Calculated properties

We ran SCAN on molybdenum rhenium sulfide (MoReS₄) (P6̄m2) and found that its calculated band gap is 0.00 eV. When Sn₂GeSe₆ (P3̄1m) is calculated with r2SCAN+D3(BJ), the calculated band gap is 0.63 eV.